EAM (force field) run on Au (gold), (111) slab, 9.4-Å-thick slab finished: surface energy γ = 0.79 J m-2 [measured: Au (Fm-3m): mean surface energy = 1.41 J/m² (at melting point, in vacuum, zero creep)]
PBEsol run on TiSiO4 (titanium orthosilicate) [Pmc21], (010) slab, 15.3-Å-thick slab finished: EA = 3.41 eV
PBEsol run on Ir (iridium), (001)-oriented film, approx. thickness 10 Å, Co instead of the outermost Ir finished: net magnetization = 0.82 Bohr magnetons per atom
HSE06 run on EuGe2-type strontium digermanide (11-20), 6.2-Å-thick slab (remark: doubtful: the k-mesh, or the interpolation on it, may be too coarse) finished: E_vac − E_F = 3.52 eV
PBE run on In3GaTe4 (100) [I-42m], 16.4-Å-thick slab finished: E_vac − E_F = 4.28 eV
PBE+D3(BJ) run on NbSe2 (niobium diselenide) [P63/mmc] finished: cell length a = 3.419 angstrom, cell parameter along the c axis = 12.54 angstrom, density = 6.561 g/cc, mean nearest-neighbour (NN) spacing = 2.591 angstrom, average layer-to-layer distance = 6.271 angstrom [measured: a = 3.442 Å (2H), density = 6.3 g/cm³ (2H)]
PBEsol run on MgCdZn2S4 (11-20) [R3m], 7.8-Å-thick slab finished: mean nearest-neighbour (NN) spacing = 2.317 angstrom, film thickness measured between the outermost atomic centers = 6.639 angstrom, shortest interatomic distance = 2.240 angstrom
PBE run on Zr2As3Se [P4mm], neutral As-on-Se antisite, 24-atom cell finished: mean outward displacement of first-shell atoms from the defect site = -0.027 angstrom, largest atomic shift in the host crystal = 0.035 angstrom
PBEsol run on MnZnO3 [R32], La substituting for Mn, 1 in 8 finished: net spin magnetic moment per cell = 4 Bohr magnetons, largest atomic spin magnetic moment = 2.232 Bohr magnetons
PW91 run on orthorhombic ruthenium diboride (100), 5.7-Å-thick slab finished: E_vac − E_F = 5.11 eV
vdW-DF-cx run on WMoVS6 [Cm] finished: density of states within about 0.2 eV of the Fermi energy = 0.380 states/eV per atom
HSE06 run on monoclinic hafnium oxide (010), 10.3-Å-thick slab (remark: doubtful: the cell's symmetry or starting geometry may have kept it from a lower structure) finished: valence band maximum below the vacuum level = 4.58 eV